First-principles data

With r²SCAN+D3(BJ), we obtain for a substitutional tellurium impurity at the arsenic site (Te_As) in Rb2NaAs (space group P6_3/mmc, hexagonal) (on 1 of 8 sublattice sites) (remark: doubtful) a net spin magnetic moment per cell of 0.250 μ_B and a maximum site-projected spin moment of 0.007 μ_B. Calculations on a neutral native gadolinium interstitial (Gd_i) in CsGdTe4 (space group P4/nbm, tetragonal) (simulation box of 24 atoms) with PBEsol+SOC (remark: doubtful) yield a net spin magnetic moment per cell of 34.21 μ_B, a maximum site-projected spin moment of 6.740 μ_B and a magnitude of the largest atomic orbital magnetic moment of 0.108 μ_B.